Calculated properties

Within PET-OMat-S (machine-learned potential), Mn3SnC in Pm-3m is found to have a ΔEf of -0.08 eV/atom.

Fe5W3 in Im-3m was studied in BLYP (remark: doubtful: it includes the strain energy of another functional's geometry), where its ΔEf equals 0.18 eV/atom.

tetragonal SrZrO3 in I4/mcm (+1.6% uniaxial strain along [001]) was studied in HSE06@PBE, where its calculated band gap equals 5.49 eV.

GeGa2Te4 in R3m was studied in HSE03, where its calculated band gap equals 0.00 eV.

Within r2SCAN+D3(BJ), Zn3Bi2S2Cl8 in C2/m is found to have a volumetric mass density of 4.505 g cm⁻³, a mean nearest-neighbor separation of 2.535 Å, a cell length a of 12.35 Å, a cell length b of 7.204 Å, a lattice constant c of 8.984 Å and a conventional-cell β of 117.5 °.

Within DFT (PBEsol), Li2AuP in P6_3/mmc (biaxially strained by +1.2% in the (0001) plane) (remark: without LO-TO splitting) is found to have a highest Γ-point phonon frequency of 440 cm-1.

Within GFN1-xTB (tight binding), SnSi5 in P3m1 is found to have an atomic volume of 23.4 Å3/atom.

Within DFT (PBEsol), Hf4CN3 in I4/mmm (under 8 GPa) is found to have an atomic volume of 11.2 Å3/atom.

Within DFT (PBE), spinel CdY2Se4 in Fd-3m is found to have an incompressibility of 52 GPa.

Within DFT-LDA, BAs in P63/mmc is found to have a ΔEf of 0.44 eV/atom.

Mo2Ru3Ag3 in Amm2 was studied in DFT (PBEsol), where its ΔEf equals 0.38 eV/atom.

LiAgClBr in P4/mmm was studied in PBE+D3, where its me* equals 0.28 m0.